{"formula": "strontium titanium chromium oxide Sr₃TiCr₂O₉", "sg": "No. 156", "case": "neutral Sr vacancy (VSr) (site 1 of 2), 45-atom cell", "xc": "HISS", "net spin moment of the cell [μB]": 2, "largest spin moment on one atom [μB]": 1.712}